Calculations on spinel Lu₂MnSe₄ with r2SCAN+rVV10 yield an incompressibility of 63 GPa.

Calculations on Ag8Au4Bi (Pmm2) with r²SCAN yield a ΔEf of 0.02 eV/atom.

With r²SCAN, we obtain for HfTiW₄ (F4̄3m) a ΔEf of -0.06 eV/atom.

Calculations on LuRuB₂ (Pnma) with r²SCAN yield a DOS at EF of 0.58 per eV per atom.

Calculations on C₂H₈N₂ (P2₁/c) with r2SCAN+rVV10 shifted to the HSE06 gap yield a refractive index nb at 589 nm of 1.61, a n (λ = 589 nm, E nearly ⊥ ab) of 1.62 and a n (λ = 589 nm, E at 6° to a) of 1.63.

With HSE06, we obtain for Li2PdRhF8 (Cmmm) a largest sphere-integrated Pd moment magnitude of 0.66 μ_B.

Calculations on La2Cu3Zn2 (C2/m) with r²SCAN yield a CIELAB lightness L* of 82, an a* of 0.00, a color parameter b* of 5 and a CIELAB chroma C* of 5.

With r²SCAN, we obtain for alpha-copper(II) pyrophosphate a maximum spin moment within an atomic sphere of 0.72 μ_B and an energy difference E_non-AM − EAM between the most stable non-altermagnetic and altermagnetic orders of -12 meV per magnetic atom.

Calculations on YAgBi₂S₅ (Cmc2₁) with r2SCAN+rVV10 yield a volume per atom of 24.4 Å^3/atom.

With r²SCAN, we obtain for Y₂HfP₃ (P3̄m1) (remark: metallic, and in good metals electrons carry most of the heat) a Wiedemann–Franz estimate of κe at T = 300 K of 33 W m-1 K-1, a Pugh ratio (K/G) of 1.43, a longitudinal speed of sound of 5.94 km/s, a shear-wave speed cs of 3.57 km/s, an average speed of sound of 3.95 km/s, a TD of 427 K and a minimum lattice contribution to the thermal conductivity of 0.96 W m-1 K-1.

With r2SCAN+U+rVV10, we obtain for CsTlVCl₆ (C2) a mean local plus induced spin moment per V atom of 1 μ_B.

With r²SCAN, we obtain for Ca₈Au₂Al (C2/m) an average Bader volume of Ca of 19.5 Å³, an average Bader volume of Au of 62.1 Å³ and an average Bader volume of Al of 71.2 Å³.